First-principles data

r²SCAN+rVV10 gives K2La2PaSe6 in C2/m a net magnetization of 0.09 μ_B/atom. r²SCAN+U predicts that orthorhombic CoMnCrO4 in Imma has a net magnetization of 0.00 μ_B/atom. DFT (r2SCAN) predicts that cubic TaFeRhGa in F-43m has a net magnetization of 0.00 μ_B/atom. DFT (r2SCAN) gives orthorhombic ZrTiPt in Imma a net magnetization of 0.00 μ_B/atom. DFT (r2SCAN) predicts that cubic Ti6PdAu in Pm-3 has a net magnetization of 0.00 μ_B/atom. DFT (r2SCAN) gives trigonal Ba3BiRu2O9 in P-3m1 a net magnetization of 0.00 μ_B/atom. DFT (r2SCAN) gives monoclinic Mo6Fe3NiN2 in P2_1 a net magnetization of 0.66 μ_B/atom. r²SCAN+rVV10 predicts that LiTlPuCl5 in C2/c has a net magnetization of 0.62 μ_B/atom. DFT (r2SCAN) gives triclinic MnPd4Pt2 in P1 a net magnetization of 0.00 μ_B/atom. DFT (r2SCAN) predicts that orthorhombic NiRh4 in Immm has a net magnetization of 0.38 μ_B/atom. DFT (r2SCAN) predicts that tetragonal Ba2PdO4 in I4/mmm has a net magnetization of 0.02 μ_B/atom. DFT (r2SCAN) predicts that triclinic Sr4ZnIr3O12 in P-1 has a net magnetization of 0.25 μ_B/atom.